Task: estimate the RPBE//rev-vdW-DF2 result for CH2 adsorbed on Mo(110) precovered with 1.1 PhMe per nm² (surface cell area 1.75 nm²) (remark: the same calculation in rev-vdW-DF2 missed its lab check on clean surfaces; the clean surface's cell may differ in width).
Answer: adsorption energy difference from the bare surface (positive if weaker) 0.01 eV

Q: What does PBEsol give for the band of the Hf-O stretch of OH bonded to Hf (mixed with the torsion of OH bonded to Hf; one mode per cell) at the reacting site before the step O-H* + GaEt3 → O-GaEt2* + C2H6 on hydroxylated (-111) surface of monoclinic HfO2 with 2.3 terminal OH/nm² and 2.3 bridging OH/nm² (cell area 1.3 nm²)?
A: The mean bond distance of the stretching bonds is 2.049 Å.

Task: estimate the finite-field PBEsol result for those unreacted O-H bonds that were held in place (2 per cell) around the step O-H* + (O)2MoCl3* → (O)3MoCl2* + HCl (earlier: MoCl5 binds at O-H and loses Cl as HCl, then the grafted group loses Cl as HCl to another O-H) on a-SiO2 terminated by OH at an areal density of 4.1 nm⁻² (cell area 1.5 nm²) (remark: not checked against measurements; one small patch, and a learned potential made the glass; each bond is taken as a local mode).
Answer: ΣI_IR of their stretches (before the step, E ∥ surface normal) 69 km/mol

Q: What does ωB97X-D3(BJ) give for the transition state of the gas-phase protolysis Co(Me-amd)2 + N2H4 → Co(Me-amd)(NH2NH) + HMe-amd (quartet path; HMe-amd: N,N'-dimethylacetamidine, Me-amd: N,N'-dimethylacetamidinate)?
A: The r(H–N) for the bond being formed is 1.24 Å and the Mayer bond order between the bond-forming H and N atoms is 0.51.

Task: estimate the r²SCAN on r²SCAN+rVV10 geometries result for a C atom (in a molecule with no bond to the surface; bonded to 4 C) of intact adsorbed dicobalt hexacarbonyl tert-butylacetylene on β-Si3N4 (0001) facet functionalized with NH2 at 6.0/nm² and NH at 6.0/nm² (surface coverage 0.67 nm⁻²).
Answer: ground-state q_Bader(C) 0.13 e, Bader charge of C with the core hole (hole charge included) -0.99 e and Bader electrons gained by the adsorbate upon core-hole creation (overestimates the charge transfer) 0.06

Task: estimate the r²SCAN-D4//ωB97X-D3(BJ) result for the gas-phase dissociative electron attachment e⁻ + Nb(O)H(OiPr)2 → NbH(OiPr)2⁻ + O (remark: not checked against measurements; a ground state's spin is unsure).
Answer: thermochemical threshold E_th(0 K) 7.60 eV

Task: estimate the HSE06 at r²SCAN's lattice result for N on O's site next to Sc on Zr's site in monoclinic ZrO2 [P21/c] (charge +1, at a 3-fold site of O, C1 symmetry, local vibrational mode: the only one, mainly a stretch of O-N) (remark: its lab check passed, but had no case like this).
Answer: harmonic frequency 1052 1/cm

Task: estimate the HSE06 result for a defect pair of a Ga atom occupying an Al lattice site and an Al monovacancy (Ga_Al–V_Al) in wurtzite aluminum nitride (charge -1, spin 1, about C1 symmetry, nucleus: Al with 4 N at 1.87 to 1.89 Å, 1.87 Å from the atom with the most spin) (remark: the isotropic part lacks core polarization).
Answer: isotropic ²⁷Al HFCC -14.0 MHz and ²⁷Al dipolar hyperfine coupling b (A_∥ = a_iso + 2b) 0.58 MHz

Q: What does r²SCAN+rVV10 on rescaled r²SCAN geometries give for F trapped at a vacancy of Si in IrSi [Pnma] (F next to 4 Ir) (remark: not checked against measurements)?
A: The ZPE-uncorrected E_bind(F_i–vacancy) with attraction taken as positive is 2.29 eV and the E_b(F–vacancy) for interstitial F (positive = bound, incl. r²SCAN ZPE) is 2.32 eV.

Q: What does r²SCAN-D4//ωB97X-D3(BJ) give for the product complex of the gas-phase silylation WOF4 + SiHCl3 → WO(SiCl3)F3 + HF (singlet) (remark: not checked against measurements)?
A: The enthalpy at 298 K with respect to the infinitely separated reactants is 96.7 kJ/mol.

Q: What does DD-PBE0 on HSE06 geometries give for a defect pair of an Al atom occupying an In lattice site and a N atom occupying an O lattice site (Al_In–N_O) in bixbyite indium(III) oxide (charge +2, spin 1/2, on the In site with 6 O at a mean 2.19 Å, about C1 symmetry, nucleus: In with 6 O at 2.13 to 2.36 Å, 3.34 Å from the atom with the most spin) (remark: the isotropic part lacks core polarization)?
A: The ¹¹⁵In isotropic hyperfine constant is 80.4 MHz and the b(¹¹⁵In) (A∥ = a + 2b) is 7.51 MHz.